Calculated properties

According to DFT (r2SCAN), hexagonal ZrCuIn (P6_3mc) (remark: metallic, and in good metals electrons carry most of the heat) has a bulk modulus divided by modulus of rigidity of 1.67, a compressional wave velocity of 4.97 km/s, a transverse speed of sound of 2.87 km/s, a mean sound speed of 3.19 km/s, a Debye temperature of 355 K and a minimum phonon thermal conductivity of 0.84 W m-1 K-1.
According to DFT (r2SCAN), LaIrCu (Imma) (remark: metallic, and in good metals electrons carry most of the heat) has an electronic thermal conductivity κ_e at 300 K estimated using the Wiedemann-Franz law of 16 W m-1 K-1, a bulk modulus divided by modulus of rigidity of 3.45, a compressional wave velocity of 3.89 km/s, a transverse speed of sound of 1.78 km/s, a mean sound speed of 2.01 km/s, a Debye temperature of 227 K and a minimum phonon thermal conductivity of 0.60 W m-1 K-1.
At the hybrid DFT (HSE06) level, HgMnTiI6 (P312) shows a size of the largest magnetic moment inside any manganese atomic sphere of 4.59 μB and a size of the largest magnetic moment inside any titanium atomic sphere of 1.58 μB.
At the DFT (r2SCAN) level, orthorhombic Nb3AuN (Cmcm) shows a DOS(E_F) of 0.61 per eV per atom.
At the r2SCAN+rVV10 shifted to the HSE06 gap level, LiTl2CuSe2 (Ibam) shows a n(0) of 3.20, an optical dielectric constant of 10.3, a refractive index at 589 nm of 4.17, a birefringence in the long-wavelength limit of 0.205, a refractive-index anisotropy at 589 nm of 0.492 and an energy at which direct absorption first reaches 1 per micrometre of 1.55 eV.
According to DFT (r2SCAN), orthorhombic Ba2PdZn3 (Fmmm) has a DOS(E_F) of 0.55 per eV per atom.
At the DFT (r2SCAN) level, cubic La3Bi5O12 (I-43m) shows a bulk modulus (K) of 55.6 GPa.
At the DFT (r2SCAN) level, monoclinic BaCuMgF7 (P2_1/c) shows a bulk modulus divided by modulus of rigidity of 1.92, a compressional wave velocity of 4.91 km/s, a transverse speed of sound of 2.72 km/s, a mean sound speed of 3.04 km/s, a Debye temperature of 387 K and a minimum phonon thermal conductivity of 1.1 W m-1 K-1.
At the DFT (r2SCAN) level, YbAuCd (Pnma) shows a bandgap calculated with spin–orbit coupling (SOC) of 0.00 eV.
According to DFT (r2SCAN), monoclinic Ti2Pd4Pt (C2/m) has an average Bader charge of Ti of 1.55 e, an average Bader charge of Pd of -0.57 e and an average Bader charge of Pt of -0.84 e.
At the DFT (r2SCAN) level, orthorhombic HfZrAs (Pnma) shows a nearest-neighbour bond length d(Hf–As) of 2.69 Å and a nearest-neighbour bond length d(Zr–As) of 2.80 Å.
At the hybrid DFT (HSE06) level, monoclinic FeO (ferrous oxide) (C2/c) shows a theoretical band gap of 2.2 eV.
At the DFT (r2SCAN) level, trigonal ScZrPd2Zn2 (P-3m1) shows a (ρλ)_max (worst transport axis) of 14.1 ×10⁻¹⁶ Ω m².
According to DFT (r2SCAN), orthorhombic SrAcGa3 (Cmcm) has a CIE L* of 74, an a* value of 2, a b* coordinate in CIELAB colour space of 1 and a chroma C* of 2.
According to DFT (r2SCAN), Cs3KCd2F9 (P-3m1) has an electron occupation of the 5p subshell per cesium atom of 5.9, an occupied Cs 5p band centre relative to E_F of -5.14 eV, an electron occupation of the 3p subshell per potassium atom of 6.0, an occupied K 3p band centre relative to E_F of -9.75 eV, an electron occupation of the 4d subshell per cadmium atom of 9.8 and an occupied Cd 4d band centre relative to E_F of -5.52 eV.
At the r2SCAN+rVV10 level, Na3YPu2Te6 (C2/m) shows an electron effective mass m_n* (density of states) of 12 m₀, an effective density of states in the conduction band at 300 K of 1.1e+21 cm^-3, a spacing of the two lowest conduction bands in the spin channel of the CBM of 0.00 eV, an effective hole mass of 0.70 m₀, a hole DOS effective mass of 0.87 m₀ and a valence band effective density of states N_v at 300 K of 2e+19 cm^-3.
According to hybrid DFT (HSE06), monoclinic Sr2LaSbO6 (P2_1/c) has a theoretical band gap of 5.5 eV.
At the DFT (r2SCAN) level, monoclinic Y2AgNpO8 (C2/m) (remark: Its Ag is formally divalent, but has no moment here. Opposed spins weren't tried, and may lie lower and have a far wider gap, so this state and its values may be false) shows a nearest-neighbour bond length d(Np–O) of 1.86 Å, a nearest-neighbour bond length d(Ag–O) of 2.00 Å and a nearest-neighbour bond length d(Y–O) of 2.20 Å.
According to DFT (r2SCAN), Rh4AuAl5 (P4/mmm) has a Rh 4d partial density of states at the Fermi level per eV per Rh atom of 0.33, an Au 5d partial density of states at the Fermi level per eV per Au atom of 0.071 and an Al 3p partial density of states at the Fermi level per eV per Al atom of 0.15.
At the r2SCAN+U shifted to the HSE06 gap level, monoclinic K2Cr2SnO6 (C2/m) shows a n(589 nm, E ⊥ ab) of 1.80, a refractive index at 589 nm for light polarized along a of 1.95 and a refractive index n along [010] at λ = 589 nm of 1.95.
At the DFT (r2SCAN) level, monoclinic Ca2Pd2Pt (C2/c) shows a σ_abs/V for a small spherical nanoparticle in water at λ = 400–700 nm of 19 μm²/μm³ and a σ_abs/V for a small spherical nanoparticle in water at λ = 700–1350 nm of 6.5 μm²/μm³.
At the r2SCAN+rVV10 level, trigonal Rb2NaRhBr6 (P-3m1) shows a volume of 31 Å³/atom.
At the DFT (r2SCAN) level, AgScW2O8 (C2/c) shows an electric field gradient (EFG) V_zz at tungsten nuclei of 26.3 ×10²¹ V/m² and an asymmetry parameter of the electric field gradient at W of 0.26.
At the DFT (r2SCAN) level, Rh5ZnB2 (Immm) shows an interband contribution to ε_2 at 3 eV of 12 and an interband contribution to ε_2 at 5 eV of 7.1.